When the O vacancy in beta-Ga2O3 (C2/m, #12) (charge +1, spin 1/2, on the O site with 3 Ga at a mean 1.91 Å, about Cs symmetry, nucleus: O with 3 Ga at 1.83 to 1.96 Å, 3.23 Å from the atom with the most spin, mean of 2 alike) is calculated with DFT-HSE06 (remark: this charge is never the stable one), the isotropic ¹⁷O HFCC is -12.4 MHz, the b(¹⁷O) in A∥ = a + 2b is -1.87 MHz, the ¹⁷O CQ is 4.83 MHz, the electric field gradient asymmetry parameter is 0.45, the spin density integrated over the atom's Voronoi cell is 0.022 electrons and the integrated s spin density inside the atomic PAW sphere is 0.001 electrons.
We ran DFT-HSE06 on the Al vacancy neighboring a N dopant on an O site in corundum (Al2O3) (charge -3, spin 1/2, about C1 symmetry, nucleus: O with 3 Al at 1.76 to 1.85 Å, 2.7 Å from the atom with the most spin) and found that its isotropic ¹⁷O HFCC is -8.26 MHz, its b(¹⁷O) in A∥ = a + 2b is -2.78 MHz, its ¹⁷O CQ is 3.44 MHz, its electric field gradient asymmetry parameter is 0.46, its spin density integrated over the atom's Voronoi cell is 0.015 electrons and its integrated s spin density inside the atomic PAW sphere is 0.001 electrons.
We ran DFT-HSE06 on the O vacancy neighboring a Zr dopant on a Si site in alpha-quartz SiO2 (P3221, #154) (charge -1, spin 1/2, about C1 symmetry, nucleus: O with 1 Si at 1.58 Å and 1 Zr at 2.01 Å, 2.01 Å from the atom with the most spin) and found that its isotropic ¹⁷O HFCC is -3.23 MHz, its b(¹⁷O) in A∥ = a + 2b is -4.65 MHz, its ¹⁷O CQ is -2.45 MHz, its electric field gradient asymmetry parameter is 0.20, its spin density integrated over the atom's Voronoi cell is 0.049 electrons and its integrated p spin density inside the atomic PAW sphere is 0.011 electrons.
When the Zn vacancy neighboring a W dopant on an In site in Ga1 In1 O4 Zn1 (P2/m, #10) (Ga and Zn ordered in rows, charge +2, spin 1/2, on the In site with 6 O at a mean 2.19 Å, about C1 symmetry, nucleus: O with 1 Ga at 1.87 Å and 1 Zn at 2.00 Å, with the most spin) is calculated with PBEsol on HSE06 geometries (remark: not fully relaxed), the isotropic ¹⁷O HFCC is -21.6 MHz, the b(¹⁷O) in A∥ = a + 2b is -88.3 MHz, the ¹⁷O CQ is -8.71 MHz and the spin density integrated over the atom's Voronoi cell is 0.602 electrons.
When Fe on Hf's site in HfZrO4 (Pc) (polar orthorhombic phase, Hf and Zr in alternate (001) planes, charge 0, spin 3, about C1 symmetry, nucleus: O with 1 Hf at 2.04 Å, 1 Fe at 2.07 Å and 1 Zr at 2.15 Å, 2.07 Å from the atom with the most spin) is calculated with DFT-HSE06 (remark: a lower, rearranged state exists), the isotropic ¹⁷O HFCC is -10.9 MHz, the b(¹⁷O) in A∥ = a + 2b is -2.33 MHz, the ¹⁷O CQ is -1.50 MHz, the electric field gradient asymmetry parameter is 0.47, the spin density integrated over the atom's Voronoi cell is 0.167 electrons and the integrated s spin density inside the atomic PAW sphere is 0.009 electrons.
We ran PBEsol on HSE06 geometries on the Hf vacancy in zircon-type HfSiO4 (charge -3, spin 1/2, about Cs symmetry, nucleus: O with 1 Si at 1.69 Å and 1 Hf at 2.35 Å, with the most spin) (remark: this charge is never the stable one) and found that its isotropic ¹⁷O HFCC is -15.6 MHz, its b(¹⁷O) in A∥ = a + 2b is -85.4 MHz, its ¹⁷O CQ is -8.59 MHz and its spin density integrated over the atom's Voronoi cell is 0.589 electrons.
We ran DFT-HSE06 on a vacancy of Hf next to a vacancy of O in HfO2 (Pca21) (charge -3, spin 1/2, on the O site with 3 Hf at a mean 2.10 Å, about C1 symmetry, nucleus: O with 4 Hf at 2.07 to 2.25 Å, 5.41 Å from the atom with the most spin) (remark: the electron may be partly the host's own) and found that its isotropic ¹⁷O HFCC is -15.9 MHz, its b(¹⁷O) in A∥ = a + 2b is -1.95 MHz, its ¹⁷O CQ is -1.27 MHz, its electric field gradient asymmetry parameter is 0.56, its spin density integrated over the atom's Voronoi cell is 0.014 electrons and its integrated s spin density inside the atomic PAW sphere is 0.002 electrons.
We ran DD-PBE0 on HSE06 geometries on the O vacancy neighboring the O vacancy in monoclinic ZrO2 (P21/c, #14) (charge +1, spin 1/2, on the O site with 4 Zr at a mean 2.21 Å and the O site with 3 Zr at a mean 2.09 Å, about C1 symmetry, nucleus: O with 4 Zr at 2.12 to 2.34 Å, 4.43 Å from the atom with the most spin) and found that its isotropic ¹⁷O HFCC is -6.90 MHz, its b(¹⁷O) in A∥ = a + 2b is -4.16 MHz, its ¹⁷O CQ is 0.53 MHz and its spin density integrated over the atom's Voronoi cell is 0.066 electrons.
We ran PBEsol on HSE06 geometries on Cu on Ti's site in anatase TiO2 (I41/amd) (charge +2, spin 5/2, about Cs symmetry, nucleus: O with 2 Ti at 1.92 to 1.95 Å and 1 Cu at 1.98 Å, 1.98 Å from the atom with the most spin, mean of 2 alike) (remark: a lower, rearranged state exists) and found that its isotropic ¹⁷O HFCC is -13.0 MHz, its b(¹⁷O) in A∥ = a + 2b is -4.41 MHz, its ¹⁷O CQ is -4.19 MHz and its spin density integrated over the atom's Voronoi cell is 0.190 electrons.
We ran PBEsol on HSE06 geometries on the Si vacancy in zircon (ZrSiO4) (charge -1, spin 1/2, about C1 symmetry, nucleus: O with 1 Si at 1.63 Å and 2 Zr at 2.17 to 2.23 Å, 2.67 Å from the atom with the most spin) (remark: the state is in doubt) and found that its isotropic ¹⁷O HFCC is -6.99 MHz, its b(¹⁷O) in A∥ = a + 2b is -4.09 MHz, its ¹⁷O CQ is -2.28 MHz and its spin density integrated over the atom's Voronoi cell is 0.024 electrons.
When an O interstitial defect neighboring the Si vacancy in 4H-SiC (4H polytype, charge +1, spin 1/2, on the hexagonal site of Si, about Cs symmetry, nucleus: O with 3 C at 1.65 to 1.66 Å, part of the defect, 2.6 Å from the atom with the most spin) is calculated with PBEsol on HSE06 geometries (remark: a lower, rearranged state exists), the isotropic ¹⁷O HFCC is -123 MHz, the b(¹⁷O) in A∥ = a + 2b is -3.34 MHz, the ¹⁷O CQ is 13.8 MHz and the spin density integrated over the atom's Voronoi cell is 0.046 electrons.
We ran DFT-HSE06 on interstitial H in Si2N2O (Cmc21) (charge 0, spin 1/2, about Cs symmetry, nucleus: O with 2 Si at 1.62 Å, 2.34 Å from the atom with the most spin) (remark: this charge is never the stable one) and found that its isotropic ¹⁷O HFCC is -22.4 MHz, its b(¹⁷O) in A∥ = a + 2b is -5.30 MHz, its ¹⁷O CQ is -5.42 MHz, its electric field gradient asymmetry parameter is 0.14, its spin density integrated over the atom's Voronoi cell is 0.029 electrons and its integrated s spin density inside the atomic PAW sphere is 0.003 electrons.
When a N dopant on an O site in α-quartz GeO2 (charge +1, spin 1, about C1 symmetry, nucleus: O with 2 Ge at 1.72 to 1.76 Å, 2.85 Å from the atom with the most spin) is calculated with DD-PBE0 on HSE06 geometries (remark: a lower, rearranged state exists), the isotropic ¹⁷O HFCC is -1.91 MHz, the b(¹⁷O) in A∥ = a + 2b is -1.59 MHz, the ¹⁷O CQ is -7.64 MHz and the spin density integrated over the atom's Voronoi cell is 0.014 electrons.
When a native O interstitial neighboring a Si dopant on an In site in c-In2O3 (charge 0, spin 1/2, on the In site with 6 O at a mean 2.19 Å, about C1 symmetry, nucleus: O with 1 Si at 1.68 Å and 3 In at 2.15 to 2.36 Å, 4.56 Å from the atom with the most spin) is calculated with DFT-HSE06 (remark: this charge is never the stable one), the isotropic ¹⁷O HFCC is -9.13 MHz, the b(¹⁷O) in A∥ = a + 2b is -3.96 MHz, the ¹⁷O CQ is -2.22 MHz, the electric field gradient asymmetry parameter is 0.44, the spin density integrated over the atom's Voronoi cell is 0.021 electrons and the integrated s spin density inside the atomic PAW sphere is 0.001 electrons.
When a vacancy of Si next to interstitial O in beta-Si3N4 (P63/m) (charge +3, spin 1/2, about C1 symmetry, nucleus: O with 2 N at 1.37 to 1.41 Å, part of the defect, 1.37 Å from the atom with the most spin) is calculated with DFT-HSE06, the isotropic ¹⁷O HFCC is -0.07 MHz, the b(¹⁷O) in A∥ = a + 2b is -12.6 MHz, the ¹⁷O CQ is 17.5 MHz, the electric field gradient asymmetry parameter is 0.65, the spin density integrated over the atom's Voronoi cell is 0.053 electrons and the integrated p spin density inside the atomic PAW sphere is 0.038 electrons.
We ran r2SCAN on HSE06 geometries on a Fe dopant on a Zn site in O1 Zn1 (charge +1, spin 5/2, about C3v symmetry, nucleus: O with 4 Zn at 1.96 to 1.98 Å, 4.95 Å from the atom with the most spin, mean of 9 alike) (remark: in a test radical the isotropic part was over 25% off the all-electron value) and found that its isotropic ¹⁷O HFCC is -0.42 MHz and its b(¹⁷O) in A∥ = a + 2b is -0.21 MHz.